With HSE06-D3(BJ)//r²SCAN+rVV10, we obtain for the etch step (*Si)GeHCl2 → *SiH + GeCl2(g) (GeCl2 leaving) on Si(111) surface with each topmost Si atom bonded to one H atom (computational cell spanning 1.15 nm² in the surface plane) (remark: its k-points omit Γ, so the gap may be too wide) a slab LUMO energy vs. vacuum after reaction, with any gas-phase product removed of -3.45 eV. With HSE06 hybrid DFT, we obtain for monoclinic ZrO$_{2}$ (P21/c) alloyed with Gd and Nb at 12.5% and 12.5% of the metal sites, respectively (fully relaxed Zr$_{24}$Gd$_{4}$Nb$_{4}$O$_{64}$ supercell, one special quasi-random structure) a mean strain-clamped static permittivity, electronic plus ionic of 21.2, a lowest eigenvalue of the clamped static dielectric tensor of 17.2, an intermediate principal static κ at fixed strain of 21.8 and a highest principal static relative permittivity at constant strain of 24.5. With harmonic transition-state theory on optB88-vdW//rev-vdW-DF2, we obtain for *SiH$_{4}$ → *SiH$_{3}$ + *H on Ru(0001) predosed with silicon to 11.8 atoms nm⁻² (1.02 nm² of surface per periodic cell) (remark: the same calculation in rev-vdW-DF2 missed its lab check on clean surfaces' barriers; the layer has a lower arrangement that the search missed) a log10 of the reactive sticking coefficient at 300 °C of -2.3. With r²SCAN+rVV10//rev-vdW-DF2, we obtain for the loss of one H atom from adsorbed CH$_{3}$CH$_{2}$CHC to the Ir(111) surface, leaving CH$_{3}$CHCHC* and H* (remark: the same calculation in rev-vdW-DF2 missed its lab check) an activation energy from the adsorbed reactant of 0.73 eV. Calculations on an isolated pair of neutral Ru and Hg atoms (lowest electronic state found, spin-unrestricted) with scalar-relativistic r²SCAN yield a ⟨S²⟩ at 2.6 Å of 6.02. Calculations on the reaction SiMe3(NMe2) → SiMe3* + NMe2* (opening one of the surface's Si-O bonds; SiMe3(NMe2) = (dimethylamino)trimethylsilane) on amorphous SiO$_{2}$ with a surface F density of 4.1 nm⁻² (cell footprint 1.45 nm²) with HSE06-D3(BJ)//r²SCAN+rVV10 (remark: r2SCAN+rVV10 missed its lab check on barriers; an unconfirmed saddle; one patch of a glass that a learned potential made; the slab has a lower form) yield an activation barrier from the adsorbed state of 1.14 eV and an apparent activation energy relative to the separated reactants of 0.38 eV. Calculations on ZnEt2 adsorbed on diamond(100)-(2×1), with one H on each dimer atom (molecular adsorption, coverage 0.99 nm⁻²) with HSE06-D3//r²SCAN+rVV10 (remark: not checked against measurements) yield an energy of adsorption, negative when adsorption is favorable of -0.55 eV. With CCSD(T)//ωB97X-D3(BJ), we obtain for the electron-induced heterolytic cleavage SiH$_{2}$(SH) → SiH(SH)⁺ + H⁻ in the gas phase (remark: not checked against measurements) a reaction threshold energy from thermochemistry at 0 K of 10.38 eV. Calculations on a free-standing 0.8 nm thick (0001) film of hexagonal molybdenum phosphide in P$\bar{6}$m2 (ordered array of 5.5 hydrogen adatoms per nm² on the upper face of 5 atomic layers ending in molybdenum on both sides) with r2SCAN meta-GGA (remark: this method missed its lab check on elements' work functions; magnetic here, unlike the bulk, perhaps spuriously) yield a mean work function φ (upper and lower surfaces) of 4.14 eV. Calculations on the initial uptake of SnCl4 with no inhibitor on Si(100)-(2×1) surface with two Cl per dimer (one on each atom) versus an amorphous SiO$_{2}$ surface with 4.1 OH sites per nm² (partial pressure of the precursor: 10 Pa) with transition-state theory on HSE06-D3(BJ)//r²SCAN+rVV10 (no better than guessing on published processes) (remark: r2SCAN+rVV10 missed its lab check on sticking probabilities; first steps on ideal surfaces, not a film's selectivity; one patch of a glass that a learned potential made; the limits are for a further step that takes 1 s or no time; the slab has a lower form; this approach missed its lab check on selectivity; uptake on Cl-terminated Si may be too low; uptake on SiO2 may be too low) yield a lower limit of the log10 uptake rate ratio (Cl-terminated Si/SiO$_{2}$) at 250 °C of -24.1, a lower limit of the log10 uptake rate ratio (Cl-terminated Si/SiO$_{2}$) at 400 °C of -21.4, a lower limit of the log10 uptake rate ratio (Cl-terminated Si/SiO$_{2}$) at 550 °C of -19.7, an upper-bound log10 relative uptake rate on Cl-passivated Si with respect to SiO$_{2}$ at 250 °C of -19.3, an upper-bound log10 relative uptake rate on Cl-passivated Si with respect to SiO$_{2}$ at 400 °C of -14.7 and an upper-bound log10 relative uptake rate on Cl-passivated Si with respect to SiO$_{2}$ at 550 °C of -11.9. With HSE06 hybrid DFT, we obtain for an interstitial Fe atom in wurtzite gallium nitride (remark: a lower state may be missing; less sure for a partly filled d or f shell; the host's gap may be too narrow; this method missed its lab check) a (2+/1+) CTL above the VBM of 1.78 eV and a (2+/1+) CTL below the CBM of 1.43 eV. Calculations on gaseous WMe3 (name: trimethyltungsten) with ωB97M-V//ωB97X-D3(BJ) (remark: a ground state's spin is unsure) yield a cation energy change on optimisation from the neutral molecule's geometry of -0.30 eV. Calculations on an O atom (bonded to 2 In and 1 Ga at 1.91 to 2.11 Å) in low-density amorphous InGaZnO$_{4}$ (5.24 g/cm³) (defect-free, melt-quenched sample 7) with r²SCAN with semicore states (remark: such values missed their lab check; a learned potential made the glass) yield a ¹⁷O quadrupole coupling constant (C_Q) of 5.71 MHz. With HSE06 hybrid DFT, we obtain for a defect pair of Y on the Al site and an Al vacancy defect in w-aluminum nitride (ground-state structure at each charge state q) (remark: not checked against measurements) a lowest of the three principal elastic dipole components, charge -3, Fermi level pinned to the VBM (positive = lattice dilation) of -10.2 eV, an elastic dipole tensor, middle principal component, q = -3, E$_{F}$ at VBM, positive if the defect expands the lattice of 41.6 eV and a largest principal value of the elastic dipole tensor in charge state -3 with the Fermi level at the VBM (positive for lattice expansion) of 43.4 eV. With RPBE, we obtain for the (503)[010] symmetric tilt grain boundary in β-Sn (remark: the same calculation in r2SCAN missed its lab check; may depend on the cell's size; the boundary is a wide layer; sensitive to the k-points) a grain-boundary energy, γ$_{GB}$ of 0.161 J/m². With rev-vdW-DF2, we obtain for the reaction SiH2Cl2* → SiH2Cl* + Cl* on Si-terminated CoSi2(111) precovered with 6.3 CH2CHCH2 per nm² (1.12 nm² of surface per periodic cell) (remark: not checked against measurements; the surface itself rearranges; the layer rearranges into a higher form than its reference, and a lower one may exist; the search may have missed a lower arrangement of the layer) a ΔE$_{rxn}$ (species adsorbed separately) of 0.75 eV. With r²SCAN+SOC, we obtain for La2Zn5Pb in Cmcm (r2SCAN structure, axes a < c < b) a ρλ along the a axis at constant λ of 16.3 ×10⁻¹⁶ Ω m², a resistivity–mean free path product for transport along b, constant-λ approximation of 54.9 ×10⁻¹⁶ Ω m², a ρλ along the c axis at constant λ of 33.8 ×10⁻¹⁶ Ω m² and a product of bulk resistivity and electron mean free path ρ$_{0λ}$ (constant λ, conductivity averaged over directions) of 27.5 ×10⁻¹⁶ Ω m². With PBEsol on r²SCAN geometries, we obtain for Te on Si's site at the quadruple Shockley stacking fault (4,4) on (0001) in hexagonal silicon carbide in P6$_{3}$mc (4H polytype, Zhdanov notation read towards the Si face, charge state 0) (remark: not checked against measurements) a segregation energy at the site closest to the fault plane (negative = bound) of -0.145 eV and a segregation energy at the lowest-energy site near the fault (negative = bound) of -0.305 eV. With r²SCAN+rVV10 on rev-vdW-DF2 geometries, we obtain for an ordered monolayer of the thiol C12H10S (R-SH → RS* + ½ H2, R = biphenyl-4-yl) on unmodified gold (111) (4.58 molecules/nm², 2 per cell) (remark: not checked against measurements; without the herringbone reconstruction) a bare-substrate work function of 5.28 eV. With r2SCAN meta-GGA, we obtain for amorphous W$_{2}$N with one W atom replaced by Cu (averaged over sites) (remark: a learned potential made the glass) a Bader charge of Cu of -0.29 e, a Bader atomic volume of Cu of 12.6 Å3, a Cu magnetic moment of 0.0 μB and a first-neighbour distance of the Cu atom of 2.42 Å. Calculations on the gas-phase dissociation TaCl2Br3 → TaCl2Br2 + Br with PBE0-D3(BJ)//ωB97X-D3(BJ) (remark: not checked against measurements) yield a bond dissociation energy (BDE) at 0 K of 2.93 eV. Calculations on the gas-phase reaction Sc(N(CH3)2)3 → Sc(N(CH3)2)2(CH3N) + CH3 with optB88-vdW//PBE0-D3(BJ) (remark: not checked against measurements) yield a heat of reaction, ΔH, at 298 K of 322.0 kJ mol⁻¹. With optB88-vdW//r²SCAN+rVV10, we obtain for tricarbonyl(trimethylenemethane)ruthenium adsorbed on a full inhibitor layer of butylphosphonic acid (bound by BuPO3H2 + OH* → PC4H10O3* + H2O; 5.4 per nm²) on amorphous Al2O3 with 7.2 OH per nm² (1.11 nm² cell) (remark: not checked against measurements; one patch of a glass that a learned potential made; the reference layer relaxed to a lower form; the slab has a lower form) an adsorption energy for molecular (undissociated) adsorption, negative if favourable of -0.75 eV. With transition-state theory on ωB97M-V//r²SCAN+rVV10, we obtain for the reaction Ru(chd)(CO)3 → Ru(chd)(CO)2* + CO (neutral ligand's displacement; chd = 1,3-cyclohexadiene) on hydroxylated ($\bar{1}$11) surface of monoclinic HfO$_{2}$, bearing 2.3 terminal and 2.3 bridging OH groups per square nanometre (cell cross-section 1.31 nm² parallel to the surface) (remark: not checked against measurements) a log10 of the rate constant in s⁻¹ from the adsorbed state at 100 °C of -4.3, a log10 of the rate constant in s⁻¹ from the adsorbed state at 200 °C of -0.5, a log10 of the rate constant in s⁻¹ from the adsorbed state at 300 °C of 2.0 and a log10 of the rate constant in s⁻¹ from the adsorbed state at 400 °C of 3.8. Calculations on V_O near the a-La$_{2}$O$_{3}$/a-SiO$_{2}$ interface (3.1 Å into the amorphous La2O3 from interface 1, total charge +1, reaction: H in the O vacancy → the vacancy + H on a nearby anion) with r²SCAN + harmonic transition-state theory (remark: one path at one site in one model; a lower spin state wasn't relaxed; only H's modes are counted; no tunnelling; not checked against measurements) yield a KIE (k$_{H}$/k$_{D}$) of the forward reaction at 125 °C of 1.4 and a KIE (k$_{H}$/k$_{D}$) of the forward reaction at 400 °C of 1.4. Calculations on Mo(CO)6 adsorbed on a full inhibitor layer of trimethoxy(phenyl)silane (bound by SiPh(OMe)3 → SiC9H13O3* + ½ H2; 1.3 per nm²) on bare Mo(110) slab (A = 1.54 nm², P = 10 Pa) with transition-state theory on optB88-vdW//r²SCAN+rVV10 (remark: not checked against measurements; with estimated vibrations) yield a log10 θ$_{eq}$ of the intact molecule at 250 °C, neglecting reactions of -7.0. With PBE0-D3(BJ)//ωB97X-D3(BJ), we obtain for the gas-phase dissociative electron attachment e⁻ + BMe2(NEt2) → BMe2⁻ + NEt2 (remark: not checked against measurements) a reaction threshold energy from thermochemistry at 0 K of 5.17 eV. With HISS, we obtain for single hydrogen atom at an oxygen vacancy site in amorphous In-Ga-Zn oxide, cation ratio In:Ga:Zn = 4:2:3 (mean over sites, E$_{F}$ = E$_{c}$, versus ½O$_{2}$ and ½H$_{2}$) (remark: a learned potential made the glass; not checked against measurements; some of its traps are shallow in r2SCAN, and may ionise in a larger cell) a defect formation energy E^f[X^q] for q = -1 of 4.72 eV. Calculations on the etch step (*Ge)2(*GeH)GeH + HF(g) + HF(g) → (*Ge)2(*GeH)GeF + HF(g) + H2(g) (HF replacing H, with a second HF as the proton's relay) on H-Ge(100) surface (2×1, 1 H on each dimer atom) (computational cell spanning 1.28 nm² in the surface plane) with r²SCAN+rVV10 yield a Ge-F distance at the transition state (a bond that the reaction forms) of 2.75 Å, a F-H distance at the transition state (a bond that the reaction forms) of 1.08 Å, a H-H distance at the transition state (a bond that the reaction forms) of 0.80 Å, a F-H distance at the transition state (a bond that the reaction breaks, shorter of two) of 1.20 Å, a F-H distance at the transition state (a bond that the reaction breaks, longer of two) of 1.77 Å and a germanium–hydrogen separation in the transition state for the bond that breaks of 2.03 Å. Calculations on calcium-doped Hf$_{0.5}$Zr$_{0.5}$O$_{2}$ in the polar Pca2_1 phase, Ca on 3.12% of cation sites with compensating V_O on 1.56% of O sites (single-domain (001) epitaxial film at -1% in-plane biaxial strain, single Zr$_{16}$Hf$_{15}$CaO$_{63}$ SQS, 1 ∥ long axis, 3 ∥ polarization defined relative to the fluorite phase) with DFT-LDA (remark: not checked against measurements) yield an e$_{33}$ of -1.23 C/m², an e$_{31}$ of -0.51 C/m², an e$_{32}$ of -1.56 C/m², an e$_{15}$ of -0.01 C/m² and an e$_{24}$ of 0.79 C/m². Calculations on an isolated pair of neutral Fe and Lu atoms (lowest electronic state found, relative to the separate atoms) with scalar-relativistic Hartree-Fock (remark: not checked against measurements) yield a potential energy of interaction with the atoms 0.7 Å apart of 658.3 eV, a potential energy of interaction with the atoms 0.8 Å apart of 365.9 eV, a potential energy of interaction with the atoms 0.9 Å apart of 210.4 eV, a potential energy of interaction with the atoms 1 Å apart of 126.0 eV, a potential energy of interaction with the atoms 1.1 Å apart of 78.14 eV and a potential energy of interaction with the atoms 1.2 Å apart of 49.98 eV. With HSE06 hybrid DFT, we obtain for wurtzite AlN with Sc on 41.7% of the cation sites (stress-free, one quasi-random Al28Sc20N48 cell, single domain) an e$_{31}$ of -0.77 C/m², an e$_{15}$ of -0.20 C/m² and an effective piezoelectric stress coefficient e$_{31}$,f of a clamped film of -3.12 C/m².